Simulation summary

A freestanding sheet of 2H graphite (C) (4-layer-thick film) was studied in DFT-LDA (remark: without LO-TO splitting), where its highest optical phonon frequency at Γ equals 1617 cm⁻¹.